First-principles data

Compound & System & Functional & Remark & Result \\
\hline
clean TiN(100) & reaction SiH3(NSi2H6) → SiH3* + NSi2H6* at a full inhibitor layer of aniline (bound by aniline → C6H6N* + ½ H2; 4.5 per nm²), less one molecule per cell,, surface cell area 1.78 nm² & rev-vdW-DF2//r2SCAN+rVV10 & not checked against measurements & reaction energy (from the separated reactants to the adsorbed products) -0.72 eV \\
amorphous HfO2 with 6.7 OH per nm² & reaction C4H11O3Si* + H* → C4H10 + H2O3Si* at a full inhibitor layer of butyltrihydroxysilane (bound by Si(nBu)(OH)3 + OH* → SiC4H11O3* + H2O; 4.2 per nm²), 1.19 nm² cell & ωB97M-V//r2SCAN+rVV10 & r2SCAN+rVV10 missed its lab check on layers' densities and losses; one patch of a glass that a learned potential made; other bonds change too & reaction energy (to the adsorbed products) 0.24 eV; reaction energy (to the separated products) 0.46 eV; desorption energy of the gaseous product 0.22 eV \\
amorphous SiO2 with 4.1 F per nm² & reaction F* + MoOCl4 → Cl* + MoOFCl3, 1.45 nm² cell & optB88-vdW//r2SCAN+rVV10 & not checked against measurements; one patch of a glass that a learned potential made; the slab has a lower form & reaction energy (from the separated reactants to the adsorbed products) -0.05 eV; reaction energy (from the separated reactants to the separated products) 0.40 eV; desorption energy of the gaseous product 0.46 eV \\
amorphous Si3N4 with 4.3 F and 4.3 NH per nm² & reaction N-H* + Hf(NEtMe)4 → N-Hf(NEtMe)3* + HNEtMe (Hf(NEtMe)4 = tetrakis(ethylmethylamido)hafnium), 1.16 nm² cell & rev-vdW-DF2//r2SCAN+rVV10 & not checked against measurements; its edge-sharing tetrahedra may be unusually reactive; one patch of a glass that a learned potential made; the slab has a lower form & reaction energy (from the separated reactants to the adsorbed products) -1.39 eV; reaction energy (from the separated reactants to the separated products) -0.95 eV; desorption energy of the gaseous product 0.44 eV \\
H-terminated Si$_{0.5}$Ge$_{0.5}$(100)-(2×1) (one H per dimer atom) & reaction MoOCl4 → MoCl4* + O*, surface cell area 1.22 nm² & rev-vdW-DF2//r2SCAN+rVV10 & not checked against measurements; one random arrangement of the alloy; other bonds change too & reaction energy (from the separated reactants to the adsorbed products, with the surface annealed) -0.97 eV \\
clean Cu(111) & reaction [C6H5O]* + HfCl4 → Cl* + [C6H5O]HfCl3 at a full inhibitor layer of phenol (bound by phenol → C6H5O* + ½ H2; 4.7 per nm²), surface cell area 1.48 nm² & optB88-vdW//r2SCAN+rVV10 & not checked against measurements & reaction energy (from the separated reactants to the adsorbed products) -1.15 eV; reaction energy (from the separated reactants to the separated products) -0.23 eV \\
clean Mo(110) & reaction InCp → C5H4In* + H* (by C-H scission; InCp = (cyclopentadienyl)indium) at a full inhibitor layer of aniline (bound by aniline → C6H6N* + ½ H2; 2.6 per nm²), surface cell area 1.54 nm² & r2SCAN+rVV10 & not checked against measurements; the inhibitors move aside, over an unknown barrier & reaction energy (from the separated reactants to the adsorbed products) -0.06 eV \\
Si(100)-(2×1), with one OH and one H on each dimer, and every OH on the same side of the row & reaction O-H* + HfCp(NMe2)3 → O-Hf(C5H5)(NMe2)2* + HNMe2 (HfCp(NMe2)3 = (cyclopentadienyl)tris(dimethylamido)hafnium), 1.18 nm² cell & rev-vdW-DF2//r2SCAN+rVV10 & not checked against measurements & reaction energy (from the separated reactants to the adsorbed products) -1.65 eV; reaction energy (from the separated reactants to the separated products) -1.23 eV; reaction energy (from the separated reactants to the separated products, with the surface annealed) -1.49 eV; desorption energy of the gaseous product 0.42 eV \\
amorphous MoO3 with 4.1 OH per nm² (a model of molybdenum's native oxide) & reaction Ru(EtCp)2 → C14H17Ru* + H* (by C-H scission; Ru(EtCp)2 = bis(ethylcyclopentadienyl)ruthenium) at a full inhibitor layer of bis(dimethylamino)dimethylsilane (bound by SiMe2(NMe2)2 + H* → SiC4H12N* + C2H7N; 2.0 per nm²), 1.46 nm² cell & r2SCAN+rVV10 & not checked against measurements; one patch of a glass that a learned potential made & reaction energy (from the separated reactants to the adsorbed products) -0.25 eV \\
clean W(110) & reaction SiH2I2 → SiH2I* + I* at a full inhibitor layer of butanethiol (bound by BuSH → C4H9S* + ½ H2; 6.1 per nm²), surface cell area 1.48 nm² & optB88-vdW//r2SCAN+rVV10 & not checked against measurements; other bonds change too; the inhibitors move aside, over an unknown barrier & reaction energy (from the separated reactants to the adsorbed products) 0.30 eV \\
bare Ru(0001) & reaction TaCl5 → TaCl4* + Cl* at a full inhibitor layer of (dimethylamino)trimethylsilane (bound by SiMe3(NMe2) → SiC5H14N* + ½ H2; 1.9 per nm²), less one molecule per cell,, 1.57 nm² cell & rev-vdW-DF2//r2SCAN+rVV10 & not checked against measurements & reaction energy (from the separated reactants to the adsorbed products) -3.69 eV \\